DFT results

ZnPt2Si2 (zinc platinum silicide) in C2/m by r2SCAN-L → near-Fermi-level density of states (DOS, window half-width ≈ 0.4 eV) 0.276 states/eV per atom